Calculations on CuNb2Sb3 in P-4m2 (-0.75% uniaxial strain along [001]) with DFT-PBEsol yield a lowest optical phonon at the zone centre (negative if imaginary) of 92.21 cm⁻¹.